| compound | space group | case | functional | contrast of the reflectance between polarisations at 1016 nm [points] |
|---|---|---|---|---|
| Hg2Ta2SeS3 | Pc | wavelength: 1016, thickness: 10 | r2SCAN+rVV10 | 73 |